| Compound | System | Functional | Remark | Lower bound on log₁₀(r_TiN(100)/r_Si₃N₄) at 150 °C | Lower bound on log₁₀(r_TiN(100)/r_Si₃N₄) at 250 °C | Lower bound on log₁₀(r_TiN(100)/r_Si₃N₄) at 350 °C | Upper limit of the common logarithm of the ratio of the uptake rate on the (100) surface of TiN to that on Si₃N₄ at 150 °C | Upper limit of the common logarithm of the ratio of the uptake rate on the (100) surface of TiN to that on Si₃N₄ at 250 °C | Upper limit of the common logarithm of the ratio of the uptake rate on the (100) surface of TiN to that on Si₃N₄ at 350 °C |
|---|---|---|---|---|---|---|---|---|---|
| clean (100) face of TiN versus amorphous Si₃N₄ carrying 4.3 NH₂ and 4.3 NH groups per square nanometer | initial uptake of bis(ethylcyclopentadienyl)ruthenium after the inhibitor pivalic acid (100 Pa; a full layer wherever it stays), 10 Pa precursor partial pressure | transition-state theory on rev-vdW-DF2//r²SCAN+rVV10 (no better than guessing on published processes) | this method missed its lab check on sticking probabilities; first steps on ideal surfaces, not a film's selectivity; one patch of a glass that a learned potential made; the limits are for a further step that takes 1 s or no time; the slab has a lower form; this approach missed its lab check on selectivity; uptake on Si3N4 may be too low; uptake on TiN(100) may be too low | 71.7 | 58.1 | 48.9 | 79.3 | 64.2 | 54.0 |